Computed values

## KNpPuCl6 (space group P-31c)
r2SCAN+rVV10 results
effective mass of electrons: 21.00 m_e

## ScMg2Pd2 (space group C2/m, No. 12)
r2SCAN results
atomic volume: 17.6 Å³/atom

## Ta3WRu (space group Cmcm, No. 63)
r2SCAN results
Fermi-level DOS including spin-orbit effects: 0.28 per eV per atom
SOC-corrected cohesive energy: 7.56 eV per atom

## SrCuGa6 (space group P4/mmm, No. 123)
r2SCAN results
atomic volume: 18.9 Å³/atom

## La6As2PTe3 (space group C2/m, No. 12)
r2SCAN+rVV10 results
real part of the dielectric constant at a wavelength of 633 nm: 6.9
imaginary part of the relative permittivity at 633 nm: 1.5

## ScZr2In3 (space group Cmmm, No. 65)
r2SCAN results
net magnetization: 0.17 μ_B/atom

## Zr3IrAu2Zn3 (space group P-62m, No. 189)
r2SCAN results
mean Bader charge on zirconium atoms: 1.60 e
mean Bader charge on iridium atoms: -1.43 e
mean Bader charge on gold atoms: -1.66 e
mean Bader charge on zinc atoms: -0.02 e

## Y3Pd4 (space group R-3)
r2SCAN results
CIELAB lightness L*: 74
CIELAB red-green coordinate a*: 6
color parameter b*: 5
chroma (C*_ab): 8

## Li2SrCaI6 (space group R3, No. 146)
r2SCAN+rVV10 results
minimum lithium–iodine bond distance d_min: 2.93 Å
minimum calcium–iodine bond distance d_min: 3.11 Å
minimum strontium–iodine bond distance d_min: 3.23 Å

## Sc2NiCu (space group P4/mmm)
r2SCAN results
real part of the dielectric constant at a wavelength of 633 nm: -0.64
imaginary part of the relative permittivity at 633 nm: 6.0

## SrNi4Al8 (space group I4/mmm, No. 139)
r2SCAN results
N(E_F): 0.29 per eV per atom

## Rb2SrMgH6 (space group Fm-3m, No. 225)
r2SCAN results
ΔE_f: -0.39 eV per atom

## Zr2Ni3CuIn2 (space group P3m1)
r2SCAN results
small-sphere absorption in water over the 400–700 nm range: 11 μm²/μm³
small-sphere absorption in water over the 700–1350 nm range: 7.4 μm²/μm³

## YbB4O7 (space group Pmn21, No. 31)
r2SCAN results
electron mass parallel to the a-axis: 0.64 m_e
electron effective mass along c: 0.68 m_e
b-axis electron effective mass: 0.74 m_e

## Zr2Ir2In (space group P4/mbm)
r2SCAN results
CIELAB lightness L*: 77
CIELAB red-green coordinate a*: -1
color parameter b*: 4
chroma (C*_ab): 4

## Rb3PbZn2F9 (space group P-3m1, No. 164)
r2SCAN results
ΔE_f: -2.76 eV per atom

## YIn2Sn2 (space group Cmcm)
r2SCAN results
ρ: 7.10 g/cm³

## BaAuGa2Ge (space group P4mm)
r2SCAN results
Ge-site V_zz: -9.54 ×10²¹ V/m²
asymmetry parameter of the electric field gradient at Ge: 0.06
Ge quadrupolar coupling constant C_Q (absolute value): 45.2 MHz
highest Ge NQR frequency: 7.54 MHz

## Tl3Zn2NiF9 (space group P-3m1, No. 164)
r2SCAN+U results
magnitude of the Ni spin magnetic moment with spin-orbit coupling: 1.76 Bohr magnetons

## PI3 (space group P63, No. 173)
r2SCAN+rVV10 results
atomic volume: 39.5 Å³/atom

## Ni7PdPt4 (space group P-1, No. 2)
r2SCAN results
magnitude of the Ni spin magnetic moment with spin-orbit coupling: 0.92 Bohr magnetons
magnitude of the Pd spin magnetic moment with spin-orbit coupling: 0.27 Bohr magnetons
magnitude of the Pt spin magnetic moment with spin-orbit coupling: 0.33 Bohr magnetons
total m_s (with SOC): 7.43 μB per formula unit

## Ni13As2 (space group P-1, No. 2)
r2SCAN results
average atomic basin volume of nickel from Bader analysis: 10.5 Å3
average atomic basin volume of arsenic from Bader analysis: 13.9 Å3

## SrRuGa2 (space group R-3m, No. 166)
r2SCAN results
N_4d(E_F) of Sr in states/(eV·Sr atom): 0.30
N_4d(E_F) of Ru in states/(eV·Ru atom): 0.57
N_4s(E_F) of Ga in states/(eV·Ga atom): 0.022
N_4p(E_F) of Ga in states/(eV·Ga atom): 0.32

## AcInPuO6 (space group P-31c, No. 163)
HSE06 results
theoretical E_gap: 2.70 eV